Computed values

DFT-r2SCAN run on Ca2LaCu6 [P6/mmm] finished: shortest Cu–Cu bond length = 2.40 Å, nearest-neighbour bond length d(Ca–Cu) = 3.11 Å, nearest-neighbour bond length d(La–Cu) = 3.12 Å
DFT-r2SCAN run on orthorhombic TmCd3 [Cmcm] finished: shortest Cd–Cd bond length = 2.97 Å, nearest-neighbour bond length d(Tm–Cd) = 3.14 Å
DFT-r2SCAN run on trigonal TlPaTeO6 [P-31c] finished: nearest-neighbour bond length d(Te–O) = 1.94 Å, nearest-neighbour bond length d(Pa–O) = 2.20 Å, nearest-neighbour bond length d(Tl–O) = 2.88 Å
DFT-r2SCAN run on Y2TiNi4Ge3 [P-4m2] finished: nearest-neighbour bond length d(Ni–Ge) = 2.35 Å, nearest-neighbour bond length d(Ti–Ni) = 2.44 Å, nearest-neighbour bond length d(Y–Ge) = 2.99 Å
DFT-r2SCAN run on orthorhombic MgTiB4 [Immm] finished: shortest B–B bond length = 1.76 Å, nearest-neighbour bond length d(Mg–B) = 2.41 Å, nearest-neighbour bond length d(Ti–B) = 2.41 Å
DFT-r2SCAN run on CeNiRu2B2 [Cmmm] finished: nearest-neighbour bond length d(Ni–B) = 2.08 Å, nearest-neighbour bond length d(Ru–B) = 2.20 Å, nearest-neighbour bond length d(Ce–B) = 3.02 Å
DFT-r2SCAN run on CdThV2O8 [I-4m2] finished: nearest-neighbour bond length d(V–O) = 1.70 Å, nearest-neighbour bond length d(Th–O) = 2.33 Å, nearest-neighbour bond length d(Cd–O) = 2.35 Å
r2SCAN+rVV10 run on monoclinic C4H3N5O3 [P21/c] finished: nearest-neighbour bond length d(C–H) = 1.09 Å, shortest N–N bond length = 1.12 Å, nearest-neighbour bond length d(C–O) = 1.22 Å, nearest-neighbour bond length d(O–N) = 1.23 Å, nearest-neighbour bond length d(C–N) = 1.31 Å